DFT results

| compound | space group | case | theory | remark | surface formation energy [J/m^2] |
|---|---|---|---|---|---|
| cesium zinc selenide (Cs4ZnSe3) | Pnma | (201) surface | r2SCAN+rVV10 | - | 0.27 |
| Sr2Al2O5 | Ima2 | (110) surface | r2SCAN | - | 1.28 |
| Ga23Si2As12P11(010) surface | Cm | - | r2SCAN | - | 0.81 |
| GdSiPN4(101) surface | I-4 | - | r2SCAN | may be polar | 1.88 |
| calcium magnesium nitride (Ca5Mg4N6) | P21/c | (100) surface | r2SCAN | - | 0.70 |
| rutile HfO2(100) surface | - | - | r2SCAN | - | 1.49 |
| Cs2Au intermetallic | P-3m1 | (10-13) surface | r2SCAN+rVV10 | perhaps lowered by a distortion | 0.17 |
| sodium silver tin sulfide (Na3AgSn2S6) | C2/m | (131) surface | r2SCAN+rVV10 | - | 0.46 |
| TlGa9(OH)10F20(001) surface | P-1 | - | r2SCAN | - | 0.73 |
| CrRh2 intermetallic | P63/mmc | (0001) surface | r2SCAN | - | 1.59 |
| zincblende CuBr(211) surface | - | - | r2SCAN+rVV10 | - | 0.25 |
| palladium antimonide (Pd4Sb) | P-1 | (010) surface | r2SCAN | - | 1.18 |
| thallium tungsten oxide (Tl2WO4) | C2221 | (001) surface | r2SCAN+rVV10 | - | 0.23 |
| BeGa2SiN4(101) surface | I-42m | - | r2SCAN | - | 2.67 |
| 6H-BaGeO3(11-20) surface | - | - | r2SCAN | - | 0.98 |
| B20 CoGe(110) surface | P213 | - | r2SCAN | - | 1.19 |
| MgTaCoOs intermetallic | F-43m | (111) surface | r2SCAN | - | 2.46 |
| La3SbTe3(211) surface | P213 | - | r2SCAN+rVV10 | - | 0.80 |
| GeS2(0001) surface | P3221 | - | r2SCAN+rVV10 | - | 0.33 |
| TmZrGa4 | Imm2 | (001) surface | r2SCAN | - | 1.39 |
| thallium titanium oxide (Tl4TiO4) | I-4 | (101) surface | r2SCAN | - | 0.21 |
| tantalum manganese silicide (Ta4MnSi3) | I4/mcm | (112) surface | r2SCAN | - | 2.46 |
| ZrAl2 intermetallic | Cmmm | (310) surface | r2SCAN | - | 1.90 |
| Cu6Zn7Al4Se8S8(1-11) surface | P1 | - | r2SCAN | - | 0.49 |